Computed values

At the GW (G₀W₀@PBE) level, Ag₂PtF₆ (P3̄m1) shows a calculated E_gap of 3.88 eV. At the PBE level, LaAlSc₂O₆ (P3̄m1) shows a calculated E_gap of 3.02 eV. At the GLLB-SC level, a 2D slab of Al₅InTe₃Se₃ (+4% biaxial strain in its plane) shows a calculated E_gap of 2.46 eV. According to PBEsol, NaInClI (P4/mmm) has a calculated E_gap of 0.76 eV.